First-principles data

At the DFT-HSE06 level, monoclinic Hg<sub>2</sub>CdMg<sub>5</sub>Se<sub>8</sub> [Cm, monoclinic] shows an electron band mass of 0.14 m_e.
At the DFT-PBEsol level, monoclinic SrBa<sub>5</sub>S<sub>5</sub>O [Cm, monoclinic] (remark: doubtful) shows an electron band mass of 0.48 m_e.
At the optB86b-vdW level, trigonal GeGaSbSe [P3m1, trigonal] (remark: doubtful: it relaxed to a cell whose proportions differ from the given one's by over 8%) shows an electron band mass of 0.17 m_e.
At the rev-vdW-DF2 level, In4Al4Se3S5 [Pm] (remark: doubtful: the result may have an error that comes from the set-up or the analysis) shows an electron band mass of 0.30 m_e.
At the DFT-r2SCAN level, monoclinic ZnMgSe<sub>2</sub> [Pm, monoclinic] shows an electron band mass of 0.17 m_e.
At the DFT-r2SCAN level, monoclinic Ga<sub>2</sub>Sr<sub>4</sub>SiGeN<sub>2</sub> [Pm, monoclinic] (remark: doubtful: the gap is so narrow that the bands may be inverted) shows an electron band mass of 1.04 m_e.
At the DFT-HSE06 level, monoclinic Y<sub>2</sub>La<sub>4</sub>C<sub>3</sub>Se<sub>3</sub> [C2/m, monoclinic] (remark: doubtful) shows an electron band mass of 0.19 m_e.
At the vdW-DF2 level, monoclinic In<sub>2</sub>Al<sub>3</sub>As<sub>2</sub>Sb<sub>3</sub> [Cm, monoclinic] shows an electron band mass of 0.04 m_e.
At the DFT (LDA) level, a 2D sheet of monoclinic MoWS<sub>3</sub>Se [P2/m, monoclinic] (1 layer) shows an electron band mass of 0.40 m_e.
According to GFN1-xTB (tight binding), orthorhombic HfSi<sub>6</sub>C<sub>7</sub> [Imm2, orthorhombic] has an electron band mass of 0.82 m_e.
At the GAM level, trigonal TlHgCsCl<sub>6</sub> [P312, trigonal] shows an electron band mass of 0.85 m_e.
According to DFT (LDA), monoclinic Al<sub>2</sub>In<sub>3</sub>NP<sub>4</sub> [Cm, monoclinic] has an electron band mass of 0.08 m_e.